Task: estimate the LDA result for Mo$_3$WSeS$_5$Te$_2$ (Pm, no. 6) (remark: doubtful: it includes the strain energy of another functional's geometry).
Answer: energy of mixing from WMo3Se6Te2 and WMo3S6Te2 in the Pm structure -6.101 meV/atom